AFQMC on cohesion (against r2SCAN) gives orthorhombic Al1 Be1 N1 O1 [Pca2_1, No. 29] an auxiliary-field quantum Monte Carlo correction to the cohesive energy of -0.04 eV per atom. AFQMC on cohesion (against r2SCAN) gives gamma-CuCl an auxiliary-field quantum Monte Carlo correction to the cohesive energy of 0.01 eV per atom. AFQMC on cohesion (against r2SCAN) predicts that β-Na3AlF6 [Immm, No. 71] has an auxiliary-field quantum Monte Carlo correction to the cohesive energy of 0.03 eV per atom. AFQMC on cohesion (against r2SCAN) predicts that orthorhombic sodium zinc nitride NaZnN [Cmme, No. 67] has an auxiliary-field quantum Monte Carlo correction to the cohesive energy of -0.03 eV per atom. AFQMC on cohesion (against r2SCAN+rVV10) predicts that K3OI [Pm-3m] has an auxiliary-field quantum Monte Carlo correction to the cohesive energy of -0.06 eV per atom. AFQMC on cohesion (against r2SCAN) predicts that monoclinic B1 Mg1 Na1 O3 [C2/c, No. 15] has an auxiliary-field quantum Monte Carlo correction to the cohesive energy of -0.05 eV per atom. AFQMC on cohesion (against r2SCAN+rVV10) predicts that orthorhombic gallium bromide GaBr [Cmcm, No. 63] has an auxiliary-field quantum Monte Carlo correction to the cohesive energy of -0.05 eV per atom. AFQMC on cohesion (against r2SCAN) predicts that CsTlO2 [R-3m] has an auxiliary-field quantum Monte Carlo correction to the cohesive energy of 0.07 eV per atom. AFQMC on cohesion (against r2SCAN) gives tetragonal As1 Br1 Cd2 [P-4m2, No. 115] an auxiliary-field quantum Monte Carlo correction to the cohesive energy of 0.04 eV per atom. AFQMC on cohesion (against r2SCAN) gives orthorhombic In1 O4 Sb1 [Cmmm, No. 65] an auxiliary-field quantum Monte Carlo correction to the cohesive energy of 0.00 eV per atom. AFQMC on cohesion (against r2SCAN) predicts that Be2SiON2 [Cmc21] has an auxiliary-field quantum Monte Carlo correction to the cohesive energy of -0.03 eV per atom. AFQMC on cohesion (against r2SCAN) predicts that tetragonal Al1 B1 Cd1 O4 [I-4, No. 82] has an auxiliary-field quantum Monte Carlo correction to the cohesive energy of -0.02 eV per atom. AFQMC on cohesion (against r2SCAN) gives Li2BeTeBr2 [R3m] an auxiliary-field quantum Monte Carlo correction to the cohesive energy of 0.07 eV per atom. AFQMC on cohesion (against r2SCAN+rVV10) gives tetragonal Br1 Cs1 I2 Rb2 [I4/mmm, No. 139] an auxiliary-field quantum Monte Carlo correction to the cohesive energy of -0.02 eV per atom. AFQMC on cohesion (against r2SCAN) predicts that Li2SiO3 [Cmc21] has an auxiliary-field quantum Monte Carlo correction to the cohesive energy of 0.04 eV per atom. AFQMC on cohesion (against r2SCAN) gives Rb2CdF4 [I4/mmm] an auxiliary-field quantum Monte Carlo correction to the cohesive energy of -0.02 eV per atom. AFQMC on cohesion (against r2SCAN+rVV10) gives cubic TlI an auxiliary-field quantum Monte Carlo correction to the cohesive energy of 0.01 eV per atom. AFQMC on cohesion (against r2SCAN) predicts that tetragonal lithium beryllium arsenide LiBeAs [P4/nmm, No. 129] has an auxiliary-field quantum Monte Carlo correction to the cohesive energy of -0.05 eV per atom.